Computed values

* Y4PdGa12 (Im-3m): r2SCAN lattice parameter along the a axis 8.582 Å
* anatase TiO2:Sn (1 Sn_Ti per 8 f.u.), (001) thin film, +2% in-plane biaxial strain, P-42m, ideal anatase cell setting with a ≤ b: LDA (remark: not checked against measurements) unit-cell edge length a 3.833 Å, b-axis length 3.833 Å, c 9.403 Å, volume per f.u. 34.54 Å3